Calculated properties

Compound & Symmetry & Case & Theory & Remark & Result \\
\hline
a-InGaZnO (In:Ga:Zn = 1:4:1) & - & Ga atom (neighbours O at 1.90, 1.92, 1.97 and 2.07 Å; nearest metal In at 3.11 Å; 1.79 Å from the defect) with the most spin in its sphere at an O vacancy (charge +1; the missing O was bonded to 3 Ga; nearest metals Ga at 1.8 Å, Ga at 2.1 Å, Ga at 3.0 Å, Zn at 3.1 Å and Ga at 3.5 Å) & LAK on r2SCAN geometries & not checked against measurements; a learned potential made the glass; the isotropic part lacks core polarization; this form is never the stable one in HSE06 & ⁶⁹Ga isotropic hyperfine coupling constant 2512 MHz; smallest-magnitude ⁶⁹Ga A-tensor principal value 2442 MHz; ⁶⁹Ga hyperfine principal value (intermediate in magnitude) 2443 MHz; ⁶⁹Ga hyperfine coupling A$_{zz}$ (largest-magnitude principal value) 2650 MHz \\
BN & F-43m & O on N's site next to a vacancy of B, charge +1, spin 3/2, about C3v symmetry, nucleus: B with 4 N at 1.56 to 1.57 Å, 3.81 Å from the atom with the most spin, mean of 3 alike & PBEsol on HSE06 geometries & a state with opposed spins is lower; not HSE06's ground state & isotropic component of the boron-11 hyperfine interaction 0.32 MHz; A$_{dip}$(¹¹B) (A∥ = A$_{iso}$ + 2A_dip) 0.45 MHz; boron-11 quadrupole coupling constant (QCC) 0.08 MHz; Voronoi spin population of the atom 0.007 electrons \\
Ru(acac)2 adsorbed on Al-terminated RuAl(100) precovered with 13.6 O per nm² & - & 1.61 nm² cell, acac: acetylacetonate & rev-vdW-DF2 & this method missed its lab check on clean surfaces; the surface itself rearranges; the layer rearranges into a lower form than its reference; an adsorbed state may be short-lived; the layer has a lower arrangement that the search missed; the search may have missed a lower arrangement of the layer; may include a further rebuilding of the surface & ΔE$_{f}$ [Ru(s), CH$_{4}$(g), H$_{2}$O(g), H$_{2}$(g) reference] 10.17 eV \\
transition state for the gas-phase protolysis reaction SiCl$_{3}$F + HF → SiCl$_{2}$F$_{2}$ + HCl & - & singlet PES & ωB97X-D3(BJ) & - & absolute value of the imaginary frequency 302 cm⁻¹; Hirshfeld charge of the first reactant fragment -0.11 e \\
hexagonal Pd$_{2}$Si & P-62m & indium atom occupying a palladium lattice site (In$_\text{Pd}$), energetically preferred site among the inequivalent ones & r²SCAN & - & net Bader charge of indium 0.79 e; μ(In) 0 μB; V$_{rel}$ 7.2 Å³; d$_{min}$(In-Pd) 2.73 angstrom; d$_{min}$(In-Si) 2.80 angstrom \\
orthorhombic Si$_{2}$Zr & Cmcm & unsupported 1.19-nm-thick nanosheet with (110) faces, made, 20 atomic layers, symmetric Si termination, as-cut d$_{12}$ = 0.37 Å to the subsurface Si layer & r²SCAN & not checked against measurements & per-atom excess energy E$_{exc}$ vs. bulk (0 K, extra atoms vs. diamond Si) 0.300 eV atom⁻¹; nominal-area surface energy γ (0 K, excess atoms at the chemical potential of bulk Si in the diamond structure) 1.71 J/m^2 \\
the reaction HCOOH* → HCO* + OH* on Ru(10-15) precovered with 2.4 Me-amd per nm² & - & 1.69 nm² cell, Me-amd: N,N'-dimethylacetamidinate & rev-vdW-DF2 & this method missed its lab check on clean surfaces' barriers; an adsorbed state may be short-lived & E$_{TS}$ − E(separately adsorbed products) 1.31 eV \\
perovskite SrTiO$_{3}$:Ba (4 Ba_Sr per 8 f.u.) & - & one quasi-random cell, (110) film at -2% biaxial strain, space group Ama2, pseudocubic axes a ≤ b, single domain at 0 K and fixed strain & r2SCAN+rVV10 with PBEsol's Born charges and ε∞ & this method missed its lab check; for one orientation of the dopants; seems to include a switch that may be irreversible; the cell is polar, so this may be a frozen ferroelectric's response; omits the quantum motion that keeps real SrTiO3 non-polar & cross-plane relative permittivity ε$_{r}$ from the D–E chord between ±1 MV/cm 355; out-of-plane polarization change ΔP$_{⊥}$ under a field of 1 MV/cm applied in the stiffer sense 5.25 μC cm⁻²; out-of-plane energy storage density at 1 MV/cm (stiffer polarity) 2.46 J/cm³ \\